[DD-RSH-CAM] α-quartz GeO2 (space group P3121), Gd on Ge's site: d_min(Gd–O), q = -1 = 2.12 Å, off-center displacement of Gd (charge state -1) = 0.25 Å
[DD-RSH-CAM] PbZrO3 (lead zirconium oxide) (space group #55), substitutional Gd impurity at the Pb site, at the 4h position with 8 O nearest neighbours, average bond length 2.73 Å (remark: this charge state isn't settled): d_min(Gd–O), q = +1 = 2.38 Å, off-center displacement of Gd (charge state +1) = 0.02 Å, d_min(Gd–O), q = -1 = 2.29 Å, off-center displacement of Gd (charge state -1) = 0.15 Å
[r²SCAN] ferroelectric lithium metaniobate (space group #161), substitutional Gd impurity at the Li site (remark: this charge state isn't settled): d_min(Gd–O), q = +1 = 2.17 Å, off-center displacement of Gd (charge state +1) = 0.43 Å
[r²SCAN] normal spinel magnesium aluminium oxide, substitutional Gd impurity at the Al site: d_min(Gd–O), q = +1 = 2.14 Å, off-center displacement of Gd (charge state +1) = 0.02 Å, d_min(Gd–O), q = 0 = 2.21 Å, off-center displacement of Gd (charge state 0) = 0.00 Å
[r²SCAN] Aurivillius-phase SrBi2Ta2O9 (space group Cmc21), Gd on Ta's site: d_min(Gd–O), q = 0 = 2.16 Å, off-center displacement of Gd (charge state 0) = 0.29 Å, d_min(Gd–O), q = -2 = 2.16 Å, off-center displacement of Gd (charge state -2) = 0.14 Å
[HSE] rhombohedral lanthanum aluminum oxide (space group #167), substitutional Gd impurity at the Al site: d_min(Gd–O), q = +1 = 2.13 Å, off-center displacement of Gd (charge state +1) = 0.08 Å, d_min(Gd–O), q = 0 = 2.14 Å, off-center displacement of Gd (charge state 0) = 0.00 Å